DFT results

Within r2SCAN+rVV10, Pm-3m ScF3(100) on F-43m InP(100), fit 2 is found to have a shortest nearest-neighbor distance across the interface of 2.18 Å.
a Nb$_{2}$AlC(0001) (P6$_{3}$/mmc)/KZnF$_{3}$(110) (Pm-3m) junction, lattice match 2 was studied in r2SCAN+rVV10, where its shortest nearest-neighbor distance across the interface equals 2.17 Å and its potential step due to the interface dipole equals -0.0292 eV.
Within r2SCAN+rVV10, P63/mmc Sr(10-10) on Pnma Sr3GeO(010) is found to have a shortest nearest-neighbor distance across the interface of 2.31 Å.
an Ag(100) (Fm-3m)/OsP$_{2}$(101) (Pnnm) junction was studied in r2SCAN+rVV10, where its shortest nearest-neighbor distance across the interface equals 2.51 Å and its potential step due to the interface dipole equals -0.895 eV.
Within r2SCAN+rVV10, Pmn21 Cu3PSe4(010) on Fd-3m Si(111) is found to have a shortest nearest-neighbor distance across the interface of 2.27 Å.
Within r2SCAN+rVV10, an Al(100) (Fm-3m)/NdN(100) (Fm-3m) junction is found to have a shortest nearest-neighbor distance across the interface of 1.86 Å and a potential step due to the interface dipole of 1.56 eV.
Within r2SCAN+rVV10, a Cr$_{2}$AlC(10-10) (P6$_{3}$/mmc)/NaScO$_{2}$(0001) (R-3m) junction is found to have a shortest nearest-neighbor distance across the interface of 1.81 Å and a potential step due to the interface dipole of 3.54 eV.
Within r2SCAN+rVV10, a Bi(0001) (R-3m)/La$_{2}$O$_{2}$S(0001) (P-3m1) junction is found to have a shortest nearest-neighbor distance across the interface of 3.19 Å and a potential step due to the interface dipole of 0.421 eV.